spin-polarised PBE gives Fe Σ5(310) with C and Mo a segregation energy of -0.992 eV per solute, an embrittling potency of -0.483 eV per solute, a segregation energy of the least bound solute of -0.325 eV and a boundary expansion of 0.934 Å.

spin-polarised PBE gives Fe Σ3(111) with Sn and Ti a segregation energy of -0.871 eV per solute, a segregation energy of the least bound solute of -0.518 eV and a boundary expansion of 1.44 Å.

PBE predicts that the ruthenium Σ7(21-30) grain boundary co-doped with boron and yttrium has a segregation energy of -2.32 eV per solute, a segregation energy of the least bound solute of -1.32 eV and a boundary expansion of 1.14 Å.